r2SCAN+rVV10 predicts that RaEuAgS3 (C2/m) has a volume of 25.9 Å³ per atom. r²SCAN predicts that Mo5N6 (P6_3/mcm, #193) (remark: metallic, and in good metals electrons carry most of the heat) has a bulk over shear modulus of 1.47, a longitudinal sound speed of 8.69 km/s, a transverse sound speed of 5.19 km/s, a mean sound speed of 5.75 km/s, a Debye temperature of 783 K and a minimum lattice thermal conductivity of 2.2 W/(m K). r2SCAN+rVV10 gives Fr6SnCl8 (R-3, #148) a shear modulus of 4.9 GPa, a Young's modulus of 13.4 GPa, a Poisson ratio of 0.37, a density of 4.88 g/cm³, a hydrostatic bulk modulus of 17.0 GPa and a universal anisotropy index of 5.5. r²SCAN gives RhCu3 (C2/m, #12) a field gradient Vzz (Rh) of 2.93 ×10²¹ V/m² and a field gradient's asymmetry (Rh) of 0.67. r²SCAN gives Nb4GaC2Sb (P-6m2, #187) a states at the Fermi level of 0.34 per eV per atom. r2SCAN+U+rVV10 predicts that Co5CrO12 (P-1, #2) has a shear modulus of 43.5 GPa, a Young's modulus of 110 GPa, a Poisson ratio of 0.27, a density of 4.98 g/cm³, a hydrostatic bulk modulus of 45.8 GPa and a universal anisotropy index of 11. r2SCAN+U gives Ba3CrO5 (I4/mcm, #140) a largest spin moment within a sphere of 1.49 μB. r²SCAN predicts that Gd2AlGe6 (C2/m, #12) (remark: metallic, and in good metals electrons carry most of the heat) has a bulk over shear modulus of 1.79, a longitudinal sound speed of 4.48 km/s, a transverse sound speed of 2.53 km/s, a mean sound speed of 2.82 km/s, a Debye temperature of 307 K and a minimum lattice thermal conductivity of 0.71 W/(m K). r2SCAN+rVV10 gives NaBiHgCl6 (P-31c, #163) a mean Bader basin volume (Na) of 9.5 Å³, a mean Bader basin volume (Bi) of 20.2 Å³, a mean Bader basin volume (Hg) of 19.6 Å³ and a mean Bader basin volume (Cl) of 32.3 Å³. r²SCAN predicts that PdAuSb4 (P2_1/c, #14) has a computed band gap of 0.00 eV. r²SCAN predicts that WCrPt6 (P4/mmm, #123) has a mean Bader basin volume (W) of 12.4 Å³, a mean Bader basin volume (Cr) of 10.0 Å³ and a mean Bader basin volume (Pt) of 16.5 Å³. r²SCAN gives FeNi2Pt (I-4m2, #119) an absorption of a small sphere in water (400 to 700 nm) of 11 μm²/μm³ and an absorption of a small sphere in water (700 to 1350 nm) of 4.1 μm²/μm³.